Calculated properties

With MACE-MPA-0 (machine-learned potential), we obtain for Y3CoNi2 in #123 a formation energy of -0.29 eV per atom.
Calculations on BaPtGa in #194 with HSE06 hybrid DFT (remark: doubtful: it includes the strain energy of another functional's geometry) yield a formation energy of -0.81 eV per atom.